DFT results

At the hybrid DFT (HSE06) level, interstitial O near the interface of amorphous HfO2 on amorphous Al2O3 (5.5 Å into the amorphous Al2O3 from interface 1, bonded to 1 Al + 1 O at charge +1, bonded to 3 Al at charge -2) (remark: one site in one model; not converged with the cell's size; this method missed its lab check) shows a 0/-2 trap level above the valence band edge of amorphous HfO₂ of 1.72 eV, a conduction band minimum of amorphous HfO₂ minus the (0/-2) charge transition level of 3.83 eV, a 0/-2 trap level above the valence band edge of amorphous Al₂O₃ of 1.66 eV and a conduction band minimum of amorphous Al₂O₃ minus the (0/-2) charge transition level of 3.77 eV.
According to DFT (r2SCAN), an O vacancy with added N near the interface of amorphous HfO2 on amorphous SiO2 (1.2 Å into the amorphous HfO2 from interface 1) (remark: one site in one model; the passivant doesn't stay bonded at the defect; includes a wider rearrangement of the stack; an unsure charge correction; the same calculation in HSE06 missed its lab check) has a +5/+2 trap level above the valence band edge of amorphous HfO₂ of 0.84 eV.